Simulation summary

BLYP gives the (100) surface of Co2PdNi (space group I-4m2) (7.3 Å film) (remark: doubtful: it includes the strain energy of another functional's geometry) a surface energy per unit area of 1.6 J m⁻². DFT-PBEsol gives Pt2YMg (space group No. 225) a C44 of 35.95 GPa, a VRH Poisson's ratio of 0.410, a longitudinal sound velocity vl (polycrystalline) of 3.651 km/s, a transverse wave speed cT in a polycrystalline solid of 1.426 km/s and a Debye temperature derived from elastic moduli of 182.6 K. HISS predicts that Au3Hf2(110) (space group No. 139) (4.9 Å slab) (remark: doubtful: it includes the strain energy of another functional's geometry) has a surface energy per unit area of 1.5 J m⁻². WC gives Ga substituting for V in tetragonal LaVO4 (space group I41/amd) (1 in 6) a net spin magnetic moment per cell of 2 μ_B and a largest local magnetic moment (spin contribution) of 0.398 μ_B. r2SCAN+D3(BJ) predicts that a sheet of NbTe3 (space group No. 63) (1-layer-thick film) has a work function Φ of 5.0 eV. BEEF-vdW predicts that RuNiCu2Al4 (space group Amm2) has an electronic density of states near the Fermi level (within about 0.4 eV) of 0.316 states/eV per atom. SevenNet-l3i5 (machine-learned potential) predicts that the (110) surface of ZrTi4Co (space group P4/mmm) (6.3 Å film) has a surface energy per unit area of 1.3 J m⁻². DFT-HSE06 gives a silicon-for-nitrogen substitution (site 2 of 5) in InSc7N8 (space group No. 47) (sublattice concentration 1/16) (remark: doubtful) a theoretical largest energy gap near the Fermi level of 0.380 eV, a net spin magnetic moment per cell of 0.003 μ_B and a largest local magnetic moment (spin contribution) of 0.004 μ_B. BLYP predicts that BiSn4Au2Ni6Sb (space group No. 1) has an electronic density of states near the Fermi level (within about 0.4 eV) of 0.497 states/eV per atom. vdW-DF predicts that NiIrY2 (space group No. 11) has an electronic density of states near the Fermi level (within about 0.2 eV) of 0.602 states/eV per atom. DFT-PBEsol predicts that AuPdCa2 (space group No. 123) has an electronic density of states near the Fermi level (within about 0.4 eV) of 0.441 states/eV per atom. DFT (LDA) gives the (100) surface of NbGeAs (space group P4/nmm) (5.3 Å film) (remark: doubtful: it includes the strain energy of another functional's geometry) a surface energy per unit area of 2.0 J m⁻².